Calculated properties

1. titanium vanadium oxide (TiV3O8) (Immm), (001) slab, 9.8 Å film: DFT (PBE) total magnetic moment per atom 0.25 μB/atom
2. β-iron monotelluride, neutral interstitial Fe, 32-atom cell: r²SCAN+rVV10 DOS near E_F (about ±0.4 eV) 0.548 states/eV per atom, spin polarisation in the vicinity of the Fermi level -1.27 %, total spin magnetic moment of the cell 45.49 μ_B, maximum local spin moment 2.872 μ_B
3. Mo7W intermetallic (Im-3m), Au at the W position, 1 in 4: TPSS (remark: doubtful: the average over energy may be far from the value at the Fermi level itself, and can even change the other way) DOS near E_F (about ±0.4 eV) 0.664 states/eV per atom
4. rubidium indium sulfide (RbInS2) (I4/mcm), neutral interstitial In, 32-atom cell, from the pure elements: DFT (PBEsol) E_form 3.53 eV
5. tantalum niobium vanadium nitride (Ta3Nb4VN8) (Cm): DFT (PBEsol) DOS near E_F (about ±0.4 eV) 0.125 states/eV per atom
6. HfZr2CN2 (Imm2): DFT (PBE) calculated E_gap 0.00 eV
7. calcium tungsten oxide(001) slab (I41/a), 8.6 Å film: HSE06@PBE calculated E_gap 5.79 eV
8. Si2CGe (P3m1), (11-20) surface, 3.4 Å film: r2SCAN meta-GGA ionization potential 5.07 eV
9. beta-Ag2Te (P21/c): DFT-LDA calculated gap between the highest occupied and lowest unoccupied levels 0.000 eV
10. cobalt antimonide (Co2Sb) (P4/nmm): DFT (PBEsol) lowest optical phonon frequency at Γ (imaginary shown as negative) 101.1 cm⁻¹
11. NbSiAs (P4/nmm), Zr at the Nb position, 1 in 8: DFT (PBEsol) energy of substitution -0.47 eV
12. hafnium zirconium nitride (Hf3ZrN4) (Imm2), (100) slab, 7.9 Å film: r2SCAN meta-GGA DOS near E_F (about ±0.2 eV) 0.535 states/eV per atom